titanium monosilicide in Cmmm, No. 65
functional: LDA (VWN)
calculated band gap: 0.00 eV
experimental value: TiSi (Pnma): band gap 0 eV (metallic, no gap)

cerussite (lead carbonate) in Pnma, No. 62, (010) surface plane, 7.9 Å film
functional: DFT (PBE)
mean nearest-neighbour distance: 1.530 Å
slab thickness between the outermost nuclei: 7.353 Å
minimum atomic pair distance r_min: 1.256 Å

NbB2, (11-20) film, about 9 Å thick, with Ta for the outermost Nb
functional: DFT (PBEsol)
mean nearest-neighbour distance: 1.980 Å
distance between the outermost atomic planes: 7.739 Å
nearest-neighbour separation between a substitutional atom and the host film: 2.360 Å

Ruddlesden–Popper Ba₃Zr₂O₇
functional: PBE0
calculated largest gap near EF: 5.453 eV
calculated electronic gap between occupied and empty levels: 5.453 eV

CdInAlO4 in Imma
functional: revPBE+D3(BJ)
remark: doubtful
harmonic mean of the directional hole effective masses: 1.419 m_e

ilmenite-type lithium metaarsenate, N_O, 1 in 24
functional: DFT (PBEsol)
unit-cell parameter a: 4.852 Å
c: 14.27 Å
average nearest-neighbor distance at the 3-coordinate dopant site: 1.953 Å
ΔV/V (per-atom volumes): 0.650 %

KTiPBr2 in P-6m2, Se substituting for P, 1 in 7
functional: DFT (PBE)
remark: doubtful: it includes the strain energy of another functional's geometry
ΔE_sub: -1.36 eV

CdZn₃S₂Se₂ in P3m1, No. 156
functional: MACE-MPA-0+D3(BJ) (machine-learned potential)
GH: 21.74 GPa
aggregate Young's modulus Y (VRH): 58.48 GPa
elastic stiffness c11: 92.57 GPa
elastic stiffness c12: 49.56 GPa
elastic stiffness c13: 40.49 GPa
elastic stiffness c33: 120.7 GPa

chalcopyrite CuGaSe2 in I-42d, Zn substituting for Ga, 1 in 8
functional: MACE-MPA-0 (machine-learned potential)
ΔE_sub: 0.05 eV

(001)-oriented CaC2-type barium peroxide surface, 10.3 Å film
functional: DFT (PBEsol)
CBM depth below vacuum: 2.25 eV

Ti₄N₄SO in Cm, No. 8
functional: DFT (PBE)
Γ-point frequency of the computational cell's topmost phonon branch: 837.6 cm-1
GH: 25.74 GPa
aggregate Young's modulus Y (VRH): 68.59 GPa

Sn₂GeSiO₈ in I-4, No. 82
functional: DFT (PBEsol)
average electron effective mass: 0.21 m_e

Li2MgMn3O8 in R-3m
functional: DFT (PBE)
atomic volume: 10.1 Å^3/atom

Zn2SSe in R3m, (11-20) surface, 5.8 Å film
functional: PW91
remark: doubtful: it includes the strain energy of another functional's geometry
surface energy per unit area: 0.38 J/m^2

Mg2Ag5 in C2/m, (001) surface, 19.8 Å film
functional: DFT (PBE)
mean nearest-neighbour distance: 2.875 Å
slab thickness between the outermost nuclei: 18.43 Å
minimum atomic pair distance r_min: 2.821 Å

(11-20)-oriented iron palladium surface in R-3m, No. 166, 6.8 Å film
functional: DFT (PBE)
surface energy per unit area: 1.67 J/m^2